- MnP-type PdGe in Pnma, r2SCAN structure, axes b < a < c: HSE06 + Boltzmann transport with a constant mean free path (remark: not checked against measurements) transverse ordinary magnetoresistance Δρ/ρ_0 (three-axis mean, B × mean free path = 100 T·nm) 1.3 %, transverse ordinary magnetoresistance Δρ/ρ_0 (three-axis mean, B × mean free path = 1000 T·nm) 31 %, longitudinal Lorentz-force magnetoresistance Δρ/ρ_0 (three-axis mean, B × mean free path = 100 T nm) 0.52 %, longitudinal Lorentz-force magnetoresistance Δρ/ρ_0 (three-axis mean, B × mean free path = 1000 T nm) 11 %
- CaCu2Ge2 in No. 139, r2SCAN structure: HSE06 + Boltzmann transport with a constant mean free path (remark: not checked against measurements) transverse ordinary magnetoresistance Δρ/ρ_0 (three-axis mean, B × mean free path = 100 T·nm) 0.59 %, transverse ordinary magnetoresistance Δρ/ρ_0 (three-axis mean, B × mean free path = 1000 T·nm) 21 %, longitudinal Lorentz-force magnetoresistance Δρ/ρ_0 (three-axis mean, B × mean free path = 100 T nm) 0.20 %, longitudinal Lorentz-force magnetoresistance Δρ/ρ_0 (three-axis mean, B × mean free path = 1000 T nm) 8.3 %